At the HSE06+D3(BJ) level, SrMg₂N₂ (P3̄m1, #164) (+1.6% equibiaxial strain in (0001), other strain components zero) shows a calculated electronic band gap of 2.76 eV.

According to vdW-DF-cx, HfSnC₂ (P4̄m2, #115) has a calculated electronic band gap of 0.45 eV.

According to GW (G₀W₀@PBE), zinc-blende BeS (F4̄3m, #216) (uniaxial [111] strain of +1.5%) has a calculated electronic band gap of 4.38 eV. Measurements on unstrained BeS (F-43m) find a band gap of 5.5 eV.

According to HSE06@PBE, cooperite (PtS) (uniaxial [001] strain of -1.5%) has a calculated electronic band gap of 1.64 eV. Measurements on unstrained PtS (P42/mmc) find an optical gap of 0.8 eV (298 K).